Calculated properties

Li2TaNbSe6 in R3 by LAK (remark: doubtful: it includes the strain energy of another functional's geometry) → mixing enthalpy with respect to R3c LiTaSe3 and R3c LiNbSe3 -0.121 meV per atom